DFT results

r²SCAN gives SrCa2O3 (#164) a calculated density of 4.02 g/cm³, a ΔE vs. competing phases of 25 meV/atom and a crystal binding energy relative to isolated atoms of 5.53 eV per atom.
HSE06 gives CrTa6O16 (#6) a computed bandgap energy of 1.95 eV.
PBEsol predicts that NaPd3AsP5 (#14) has a modulus of elasticity in shear of 44 GPa and a modulus of elasticity of 115 GPa.
r²SCAN+U predicts that La2WO6 (P21/c) has a calculated density of 7.54 g/cm³ and a ΔE vs. competing phases of -46 meV/atom.
r²SCAN+rVV10 predicts that claudetite (As2O3) (P21/c) has a net magnetic moment μ of 0.00 Bohr magnetons per atom.
HSE06 predicts that Cs3Rb2C6 (#20) has a computed bandgap energy of 0.00 eV.
r²SCAN predicts that the (31-2) face of Cs4Li4Cu2Ga2Se5S3 (#5) has a surface energy of 0.35 J/m2.
r²SCAN+rVV10 predicts that Nb6Hg2Ga2C3 (#164) has a modulus of elasticity in shear of 85 GPa and a modulus of elasticity of 218 GPa.
r²SCAN gives CeBiHf6Si8O32 (I-42m) a volume of 11.2 Å³/atom.
Experimentally, LaPO4 (P21/c) has a band gap of 8.7 eV. HSE06 predicts that monoclinic lanthanum phosphate has a computed Eg^dir of 7.61 eV.
r²SCAN gives SrNd2Os3Si9 (Cm) (remark: 4f moments left out) a net magnetic moment μ of 0.00 Bohr magnetons per atom.
r²SCAN predicts that Ac2AsSe (#227) has a modulus of elasticity in shear of 36 GPa and a modulus of elasticity of 92 GPa.
r²SCAN+rVV10 gives Ti3Sn2W2O16 (#41) a calculated density of 6.45 g/cm³ and a crystal binding energy relative to isolated atoms of 6.25 eV per atom.
r²SCAN+rVV10 predicts that Pt2HfS4 (#12) has a formation energy from the elements of -0.90 eV per atom.
r²SCAN predicts that Ti16O31 (Imm2) has a modulus of elasticity in shear of 56 GPa and a modulus of elasticity of 152 GPa.
HSE06 gives RbKNa2Bi2Si2O7(CO3)2 (#1) a computed bandgap energy of 5.13 eV.
In the lab, AgTaO3 (perovskite type) shows a density of 9.244 g/cm³ (X-ray cell volume). HSE06 gives AgTaO3 (silver tantalate) (#167) a computed Eg^dir of 3.62 eV, a computed band gap including spin-orbit coupling of 3.49 eV, a calculated density of 9.20 g/cm³ and a ΔE vs. competing phases of 8 meV/atom.
r²SCAN predicts that the (001) face of Nd2Ni2In (#141) (remark: on the Nd side of (001), next to Nd and Ni) has a r2SCAN activation energy for dissociation of adsorbed N2 of 1.46 eV, a r²SCAN barrier height Eb for dissociative chemisorption of gaseous N2 of 0.07 eV, a dissociative chemisorption energy of N2 with fragments on neighbouring sites at the r²SCAN level of -2.43 eV and a transition-state (TS) energy for N2 splitting at the r2SCAN level of 0.07 eV.
r²SCAN+U+rVV10 gives the (10-10) face of CuGa3O5 (#187) (remark: may be polar) a surface energy of 1.46 J/m2.
r²SCAN+rVV10 predicts that NaAcTe2 (#166) has a formation energy from the elements of -1.65 eV per atom.
r²SCAN predicts that the (331) face of RbAlO2 (rubidium aluminate) (#227) has a surface energy of 1.20 J/m2.
HSE06 gives a neutral O vacancy in Sr2AlNbO6 (Fm-3m) (O-rich) a ΔEf of 6.60 eV.
r²SCAN gives the (110) face of Mg3Zn16AlO(OH)20F19 (#1) a surface energy of 0.71 J/m2.
r²SCAN predicts that the (110) face of PtSi2 (#225) has an E_vac − EF of 4.76 eV.
HSE06 predicts that PbTi(PO4)2 (C2/c) has a computed bandgap energy of 4.24 eV.
r²SCAN gives HgTiO3 (C2/m) a ΔE vs. competing phases of 19 meV/atom.
r²SCAN gives the (131) face of W4BeB4 (#63) an E_vac − EF of 4.77 eV.
r²SCAN gives Chevrel-phase Mo3Se4 a net magnetic moment μ of 0.00 Bohr magnetons per atom.
r²SCAN gives KTi5O8 (Cm) a bulk modulus of 105 GPa.
r²SCAN predicts that CdSc8In22TcS48 (#146) has a formation energy from the elements of -1.07 eV per atom.
r²SCAN gives ThPt5Si (#123) a formation energy from the elements of -0.97 eV per atom.
r²SCAN predicts that NaLaO2 (R-3m) has a bulk modulus of 95 GPa.